First-principles data

(010) LiAuS2 surface (space group C2/m, #12), 12.4 Å slab by HSE => electron affinity 4.0 eV
SrFeN2, slab model of the (110) surface, roughly 9 angstroms thick, using the ordered phase's crystallographic axes, outermost nitrogen atoms replaced by phosphorus by GGA-PBEsol => calculated bandgap 0.0 eV
V7Ge (space group I4/mmm), (100) surface, 4.2 Å film by vdW-DF2 => calculated bandgap 0.0 eV
TiMnFeCo (space group F-43m), (110) surface, 6.1 Å film by r²SCAN (remark: doubtful) => work function Φ 4.6 eV
InGaAl3P5 (space group R3m, #160) by DFT-LDA => direction-averaged hole mass mh (harmonic mean) 0.312 m₀
(100) MgCu2GeSe4 surface (space group I-42m, #121), 11.4 Å slab by HSE => specific surface energy 0.7 J/m^2
(11-20) Cd4Se3Te surface (space group R3m, #160), 6.6 Å slab by HSE => calculated bandgap 2.2 eV
(010) Bi3PS3 surface (space group P21/m, #11), 8.1 Å slab by DFT-LDA => ionization potential 5.0 eV
Y4C5 (space group Pbam, #55), Zr_Y center (5-fold site), 1/16 substitution by HSE (remark: doubtful: the cells may differ in a second way, such as a distortion that only some of them made, so their differences needn't come from the stated change) => density of states within about 0.4 eV of the Fermi energy 0.220 states/eV per atom
Ti2IrSi2 (space group P4/mbm, #127) by GGA-PBEsol => ΔHf -1.0 eV atom⁻¹
Hf3SnS8 (space group P2/m) by r2SCAN+rVV10 => me* 0.44 m₀
CrRh8, slab model of the (100) surface, film thickness ~8 Å, {110}-oriented with respect to the parent cubic axes, Ir in place of the outermost Rh by PBEsol+DMFT => maximum PM-phase persistent d-shell moment 0.469 μB, largest instantaneous d-shell moment m_inst 2.147 μB, quasiparticle mass renormalisation 1.160
(100) InGa3Al2P6 surface (space group C2, #5), 17.6 Å slab by HSE => ⟨dNN⟩ 2.368 angstrom, separation of the film's two opposite outermost atomic planes 16.32 angstrom, shortest nearest-neighbor distance 2.324 angstrom
Sr2RhZn (space group R3m), neutral Sr vacancy (site 2 of 2), 28-atom cell, from the pure elements by MS-B86bl (remark: doubtful: it includes the strain energy of another functional's geometry) => formation enthalpy 2.1 eV
Mg4PdAg2 (space group R-3m, #166), Cd_Ag center, 1/8 substitution by r²SCAN => lattice parameter a 4.584 angstrom, c 22.25 angstrom, average distance from the impurity site to the 11 nearest atoms 2.940 angstrom, ΔV_atom/V_atom 0.948 %
(11-20) Ta2NbWC3 surface (space group R3m, #160), 7.7 Å slab by r²SCAN => ⟨dNN⟩ 2.089 angstrom, separation of the film's two opposite outermost atomic planes 6.264 angstrom, shortest nearest-neighbor distance 1.994 angstrom
Ti6Bi2N (space group P-3m1, #164) by PET-OMAD-S (machine-learned potential) => c44 35.13 GPa, Poisson's ratio from the Hill-averaged bulk and shear moduli 0.366, longitudinal wave velocity of the polycrystalline aggregate 4.350 km/s, transverse wave speed cT in a polycrystalline solid 1.998 km/s, Debye temperature from elastic constants 264.6 K
Rb2CdZn2O4 (space group C2/m), (110) surface, 13.1 Å film by GAM (remark: doubtful: it includes the strain energy of another functional's geometry) => specific surface energy 0.4 J/m^2
(010) Cu2HgGeS3Se surface (space group Cm, #8), 7.8 Å slab by r²SCAN => ionization potential 5.8 eV
MgSiO3 post-perovskite (space group Cmcm, #63), Be_Mg center, 1/6 substitution by r²SCAN => ΔE_sub 1.1 eV
(10-11) LaY4Al2 surface (space group R-3m, #166), 13.5 Å slab by r2SCAN+SOC => density of states within about 0.2 eV of the Fermi energy 1.277 states/eV per atom
LuPd2Si (space group Pnma, #62) by EV93 => density of states within about 0.4 eV of the Fermi energy 0.380 states/eV per atom
TiCu2Ni3 (space group Imm2, #44) by r²SCAN => density of states within about 0.4 eV of the Fermi energy 0.704 states/eV per atom, GH 85.17 GPa, polycrystalline Young's modulus (Hill) 222.4 GPa, E_mix (ref. TiCu5 and TiNi5, both F-43m) 5.962 meV atom⁻¹, Poisson's ratio from the Hill-averaged bulk and shear moduli 0.305, longitudinal wave velocity of the polycrystalline aggregate 6.074 km/s
Ta4Nb2V (space group P21/m, #11) by GGA-PBEsol => average distance from Nb to its 8 nearest neighbors 2.804 angstrom, average distance from V to its 8 nearest neighbors 2.777 angstrom
MgHgZn2SeS3 (space group Cm, #8) by r²SCAN => bulk modulus B 64 GPa
Ru2PtAl3 (space group Cmmm, #65), neutral V_Al center (14-fold site), 24 atoms per supercell by HSE => density of states within about 0.4 eV of the Fermi energy 0.376 states/eV per atom
Zr2PtSi2 (space group C2/m, #12) by r²SCAN => density of states within about 0.4 eV of the Fermi energy 0.508 states/eV per atom
H8CdC4N6S4 (space group P-1, #2), neutral S_i center, 46 atoms per supercell by r2SCAN+D3(BJ) => maximum atomic displacement in the host lattice 0.842 angstrom
La4CuZn (space group P4/mmm, #123) by r²SCAN => lattice parameter a 3.781 angstrom, c 12.62 angstrom, ρ_calc 6.302 g/cm^3, ⟨dNN⟩ 3.161 angstrom, shortest nearest-neighbor distance 3.126 angstrom
tetragonal PtS, Al_Pt center, 1/16 substitution by GFN1-xTB (tight binding) (remark: doubtful: it relaxed to a cell whose proportions differ from the given one's by over 8%) => calculated HOMO-LUMO energy gap ΔEHL 0.000 eV
Al2Si2O7 (space group P21/c, #14) by N12-SX (remark: doubtful) => direction-averaged hole mass mh (harmonic mean) 3.278 m₀
ReO3-type WO3, Cu_W center, 1/8 substitution by r²SCAN => ΔE_sub 12.4 eV